Simulation summary

| Crystal | System | Method | Remark | TS bond distance of the Cl–Cl bond cleaved in the reaction [Å] |
|---|---|---|---|---|
| Si0.5Ge0.5(100)-2×1 with one H saturating the dangling bond of each dimer atom | etch step Cl2(g) → Cl (on a further Ge) + Cl (on a further Si), with the surface's Si-Ge parted (the first reaction of Cl2 near the Ge-Si back bond of (*Ge)(*Si)(*SiH)GeH), at a site with one Ge that starts bonded to H at 1.54, Si at 2.40, Si at 2.46 and Ge at 2.44 Å, 1.22 nm² cell | r2SCAN+rVV10 | one random arrangement of the alloy | 2.27 |